Task: estimate the r2SCAN result for zinc blende scandium nitride(110) (space group F-43m) (d_slab = 6.8 Å).
Answer: electron affinity 1.9 eV

Q: What does PET-OMat-S (machine-learned potential) give for FeCoN (iron cobalt nitride) (space group Pmn21)?
A: The energy of formation is 0.0 eV per atom.

In experiments on Si0.5Ge0.5 (alloy, amorphous), the optical gap is 1.43 eV (film, hydrogenated a-Si,Ge:H, about 50 at.% Ge, magnetron sputtered, Tauc plot).
Q: What does HSE06 give for zinc blende SiGe (space group F-43m)?
A: The theoretical widest gap near the Fermi level is 1.193 eV and the theoretical gap between filled and empty levels is 1.193 eV.

Task: estimate the r2SCAN result for the (110) surface of PbSnTe2 (space group P4/mmm) (19.4 Å film) (remark: doubtful).
Answer: surface energy 0.1 J/m²

Task: estimate the HSE06@PBE result for a (11-20) slab of InAl2As3 (indium aluminum arsenide) (space group P3m1) (d_slab = 4.2 Å).
Answer: theoretical band gap 2.5 eV

Q: What does PBE+D3 give for Bi2Sb4Se2Te7 (space group Cm) (remark: doubtful: it includes the strain energy of another functional's geometry)?
A: The energy of formation is -0.2 eV per atom.

Task: estimate the mBJ result for substitutional indium on the zinc site in MgCdZnTe3 (magnesium cadmium zinc telluride) (space group P3m1) (1 out of 4) (remark: doubtful: the moment doesn't fit the electron count, so bands are partly filled on this k-mesh).
Answer: net spin moment of the cell 0.556 μB and largest spin moment on one atom 0.160 μB

Q: What does vdW-DF-cx give for YFe2B2 (yttrium iron boride) (space group I4/mmm)?
A: The theoretical band gap is 0.0 eV.

Task: estimate the r2SCAN result for a (11-20) film of NiCu intermetallic (roughly 7 Å in thickness, a {110} face of the cubic parent, outermost copper substituted with platinum).
Answer: work function 4.8 eV

Task: estimate the revPBE result for neutral carbon on the silicon site (site 1 of 2) in NbSi2C3 (space group P3m1) (24-atom cell, chemical potentials of the pure elements) (remark: doubtful: it includes the strain energy of another functional's geometry).
Answer: defect formation energy 3.1 eV

Q: What does PET-MAD-S 1.6 (machine-learned potential) give for substitutional selenium on the phosphorus site in MoP (molybdenum phosphide) (space group P3m1) (1 out of 18)?
A: The substitution energy is 1.5 eV.

Task: estimate the PBE result for CdTlIn3As4Se (space group R3m).
Answer: theoretical band gap 0.0 eV

Q: What does PBEsol give for SnGeSeTe (space group R3m)?
A: The lowest optical phonon at the zone centre (negative if imaginary) is 68.55 cm⁻¹.

Q: What does PBEsol give for neutral silicon on the titanium site (site 1 of 2) in ZrTi3Si8 (zirconium titanium silicide) (space group Cm) (24-atom supercell)?
A: The mean outward shift of the defect site's first shell of neighbours is 0.013 Å and the largest shift of a host atom is 0.137 Å.

Task: estimate the PBE result for neutral indium on the phosphorus site (next to 3 Al and 1 In) in InAl2P3 (indium aluminum phosphide) (space group P3m1) (24-atom cell, chemical potentials of the pure elements) (remark: doubtful).
Answer: defect formation energy 3.2 eV

Q: What does SCAN give for Hg4SeTe3 (space group Cm)?
A: The theoretical band gap is 0.0 eV.

Task: estimate the MACE-MPA-0 (machine-learned potential) result for In2Al3AsSb4 (space group R3m).
Answer: volume 31 Å³ per atom

Task: estimate the r2SCAN result for a (110) slab of FeCoNi2 intermetallic (space group Pmmm) (d_slab = 6.0 Å).
Answer: density of states within about 0.2 eV of the Fermi level 0.724 states/eV per atom, spin polarisation near the Fermi level -62.63 % and largest spin moment on one atom 3.088 μB

Experimentally, bulk Fe (Im-3m) has a band gap of 0 eV (a metal, no gap).
Task: estimate the PBE result for the (111) surface of Fe (space group Fm-3m) (13.8 Å film) (remark: doubtful).
Answer: theoretical band gap 0.0 eV

Q: What does r2SCAN give for substitutional bromine on the sulfur site (site 1 of 2) in Hg2SSe (space group P3m1) (1 out of 8)?
A: The theoretical gap between filled and empty levels is 0.000 eV.

Task: estimate the vdW-DF-C09 result for LaTaO4 (lanthanum tantalate) (space group Cmc21).
Answer: theoretical smallest direct gap 3.475 eV

Q: What does MACE-MPA-0 (machine-learned potential) give for AlGa3O6 (aluminum gallium oxide) (space group Cm)?
A: The volume is 11 Å³ per atom.

Task: estimate the PBE result for CuTe2Br (space group P21/c).
Answer: shortest distance between two atoms 2.480 Å

Q: What does MACE-MPA-0 (machine-learned potential) give for η-AuSn4(001) (space group Ccce) (d_slab = 13.3 Å)?
A: The surface energy is 0.4 J/m².

Task: estimate the PBE result for Ta3Nb3C5N (space group C2) (remark: doubtful: the cell and its end members may not have kept one structure).
Answer: energy of mixing from TaNbN2 and TaNbC2 in the C2 structure -20.69 meV/atom

Q: What does PBE+D3(BJ) give for Bi2S2BrCl (space group Pmn21)?
A: The density is 6.348 g/cm³, the mean distance to the nearest neighbour is 2.747 Å, the lattice constant a is 4.022 Å, the lattice constant b is 8.041 Å, the lattice constant c is 9.666 Å and the mean distance from Br to its 2 nearest neighbours is 3.048 Å.

Task: estimate the PET-MAD-S 1.6+D3(BJ) (machine-learned potential) result for Ge2Hf3SiN8 (space group Pm).
Answer: energy of formation -1.1 eV per atom

Task: estimate the MACE-MPA-0 (machine-learned potential) result for Li8Cd4SnPd3 intermetallic (space group Pm-3m).
Answer: volume 16 Å³ per atom

Experiment gives Zn0.6Mg0.4O (alloy, wurtzite, P63mc) an optical gap of 4.35 eV (film, 298 K, approximate, excitonic absorption edge, barrier layers, optical transmittance).
Task: estimate the HSE06@PBE result for neutral magnesium on the zinc site (site 1 of 3) in Mg2Zn3O5 (magnesium zinc oxide) (space group R3m) (30-atom supercell).
Answer: theoretical widest gap near the Fermi level 3.270 eV and theoretical gap between filled and empty levels 3.270 eV

Task: estimate the PBEsol result for the (110) surface of LaSb2 (space group Cmce) (9.0 Å film) (remark: doubtful: it includes the strain energy of another functional's geometry).
Answer: surface energy 0.9 J/m²

Q: What does r2SCAN give for substitutional silicon on the bismuth site in monoclinic scheelite BVO (1 out of 4)?
A: The lattice constant a is 7.083 Å, the lattice constant b is 11.38 Å, the lattice constant c is 4.876 Å, the mean distance from the doped site to its 8 nearest neighbours is 2.129 Å and the change in volume per atom is -7.817 %.

Q: What does r2SCAN give for a neutral germanium vacancy (next to 4 Pd, 2 Pt and 2 Si) in PtPdGeSi (space group Pm) (32-atom supercell)?
A: The density of states within about 0.4 eV of the Fermi level is 0.229 states/eV per atom.